First-principles data

With DFT-PBEsol, we obtain for neutral antisite Te on the Cd sublattice (Te_Cd) in Cd₂HgSTe₂ (space group No. 119) (30-atom simulation cell) a mean outward shift of the defect site's first shell of neighbours of 0.047 Å and a largest shift of a host atom of 0.404 Å.
Calculations on neutral antisite Si on the Ge sublattice (Si_Ge) in Ni₅GeSi (space group No. 123) (28-atom simulation cell) with DFT-r2SCAN yield a mean outward shift of the defect site's first shell of neighbours of -0.029 Å and a largest shift of a host atom of 0.030 Å.
Calculations on neutral antisite Al on the Ga sublattice (Al_Ga) (site 5 of 6) in InGa₆AlP₈ (indium gallium aluminum phosphide) (space group No. 1) (32-atom simulation cell) with DFT-r2SCAN yield a mean outward shift of the defect site's first shell of neighbours of 0.008 Å and a largest shift of a host atom of 0.016 Å.
With DFT-r2SCAN, we obtain for a neutral Ca vacancy (V_Ca) (12-fold site) in Ca₃Mg₂Cu₂P₄ (calcium magnesium copper phosphide) (space group No. 164) (33-atom simulation cell) a mean outward shift of the defect site's first shell of neighbours of -0.010 Å and a largest shift of a host atom of 0.062 Å.
With DFT-r2SCAN, we obtain for neutral antisite Ca on the Sr sublattice (Ca_Sr) in SrCaZn₂As₃ (strontium calcium zinc arsenide) (space group No. 2) (28-atom simulation cell) a mean outward shift of the defect site's first shell of neighbours of -0.035 Å and a largest shift of a host atom of 0.049 Å.
Calculations on a neutral Te vacancy (V_Te) (site 2 of 2) in Fr₃TeSe (space group No. 143) (30-atom simulation cell) with DFT-r2SCAN yield a mean outward shift of the defect site's first shell of neighbours of 0.121 Å and a largest shift of a host atom of 0.178 Å.
Calculations on a neutral La vacancy in LaVNiP2 (space group I-4m2) (25-atom cell) with DFT-PBEsol yield a mean outward shift of the defect site's first shell of neighbours of 0.007 Å and a largest shift of a host atom of 0.102 Å.
Calculations on a neutral Y vacancy (V_Y) in Mg₃Y₃CuGe₂ (magnesium yttrium copper germanide) (space group No. 189) (27-atom simulation cell) with DFT-r2SCAN yield a mean outward shift of the defect site's first shell of neighbours of -0.031 Å and a largest shift of a host atom of 0.279 Å.
With DFT-r2SCAN, we obtain for a neutral Al vacancy in AlB2As3 (space group P3m1) (54-atom cell) a mean outward shift of the defect site's first shell of neighbours of -0.288 Å and a largest shift of a host atom of 0.386 Å.
With DFT-r2SCAN, we obtain for a neutral Pd vacancy (next to 4 Sb) in BaPd2PSb (space group I4/mmm) (30-atom cell) a mean outward shift of the defect site's first shell of neighbours of 0.051 Å and a largest shift of a host atom of 0.085 Å.
With DFT-r2SCAN, we obtain for a neutral Fe vacancy (V_Fe) in Ta₄FeP (tantalum iron phosphide) (space group No. 124) (24-atom simulation cell) a mean outward shift of the defect site's first shell of neighbours of -0.024 Å and a largest shift of a host atom of 0.070 Å.
With DFT-r2SCAN, we obtain for neutral antisite Ge on the Al sublattice (Ge_Al) in BaAgAlGe₂ (barium silver aluminum germanide) (space group No. 119) (25-atom simulation cell) a mean outward shift of the defect site's first shell of neighbours of 0.120 Å and a largest shift of a host atom of 0.160 Å.